First-principles data

rev-vdW-DF2+U+SOC gives GdIr2Si2 [I4/mmm] (-1% biaxial strain in the (001) plane) a DOS within ~0.4 eV of E$_{F}$ of 0.345 states/eV per atom, a largest local spin magnetic moment μ$_{spin}$ of 6.881 Bohr magnetons and a largest magnitude of the atomic orbital moment μ$_{L}$ of 0.001 Bohr magnetons.